Task: estimate the PBEsol result for La2Sc3P4As in Imm2 (biaxially strained by +0.8% in the (010) plane).
Answer: average volume per atom 22 Å3/atom